Computed values

HSE12s gives WV<sub>2</sub>ZrN<sub>2</sub> (P4mm, no. 99) a theoretical band gap of 0.00 eV.